Computed values

Compound & Case & Method & Remark & Result \\
\hline
gas-phase reaction In(tBu)3 → InH(tBu)2 + Me2C=CH2 & - & transition-state theory on CCSD(T)//PBE0-D3(BJ) & not checked against measurements & decadic logarithm of k∞ in s⁻¹ at a temperature of 200 °C -4.1; decadic logarithm of k∞ in s⁻¹ at a temperature of 300 °C -1.1; decadic logarithm of k∞ in s⁻¹ at a temperature of 400 °C 1.0 \\
amorphous ternary oxide containing indium and zinc in a mole ratio of 1 to 1 & O atom (bonded to 4 Zn at 1.90 to 2.10 Å), non-defective cell, melt-quench realization 1 & r²SCAN & such values missed their lab check; a learned potential made the glass & oxygen-17 quadrupolar coupling C_Q -1.94 MHz; EFG asymmetry parameter η 0.88 \\
AlN(10-10), with one NH2 on each top Al and one H on each top N, after replacing 2.2 NH2 per nm² by F & reaction NH2(surface) + HF(g) → F(surface) + NH3(g), in-plane supercell area: 0.93 nm2 & RPBE//r²SCAN+rVV10 & not checked against measurements & integral reaction energy at this coverage, averaged from zero coverage -1.56 eV; mean differential reaction energy over the coverage step from 1.1 per nm² to this coverage -1.57 eV \\
dehydrated a-SiO2 (1.4 free OH nm⁻², strained and exposed Si) & reaction O-H* + B2H6 → O-B2H5* + H2, 1.45 nm² periodic slab model & HSE06-D3(BJ)//r²SCAN+rVV10 & r2SCAN+rVV10 missed its lab check on barriers; one patch of a glass that a learned potential made; other bonds change too; the slab has a lower form & surface reaction barrier starting from the adsorbed state 1.15 eV; transition-state level, with the zero of energy at the separated reactants 0.71 eV \\
TiN(111) with a full NH adlayer extending the nitrogen sublattice & surface Ti atom (bonded to 6 N; 3.5 Å below the surface's top heavy atom; one of 12 alike) & r²SCAN ΔSCF on r²SCAN+rVV10 geometries & its lab check passed, but had no case like this; an idealized termination & titanium 2p3/2 core-electron binding energy shift (ΔCEBE) from the same level in the substrate -0.02 eV; initial-state part of BE(Ti 2p3/2) − BE(substrate Ti 2p3/2) -0.01 eV; Ti 2p3/2 core-level shift from the substrate line (final-state part only) -0.01 eV \\
insertion reaction SiH2I2 + SiH2 → SiH3SiHI2 in the gas phase & - & ωB97X-D3(BJ) & - & Hirshfeld charge on the less positive Si at the reaction site in the product 0.16 e; Hirshfeld charge on the more positive Si at the reaction site in the product 0.20 e \\
isolated slab of 6 cation layers cleaved from bulk α-Ga2O3 (corundum, R-3c) along the (0001) plane & indexing cell 5.0 Å × 5.0 Å × 13.4 Å, H2O uptake of 2 per 22 Å² per side & PBEsol on r²SCAN+rVV10 geometries & not checked against measurements; some molecules are loosely bound and turn easily; sensitive to the arrangement of H & absolute vacuum-level difference between the two surfaces 0.00 eV \\
CH3C(CH2)OH* → CH2C(CH2)OH* + H* on Cu(111) & - & harmonic transition-state theory on RPBE//rev-vdW-DF2 & - & lg(k_rev/s⁻¹) at 300 °C, site-normalised, unit coverages 7.5; log10 of the reactive sticking coefficient at 300 °C -17.4 \\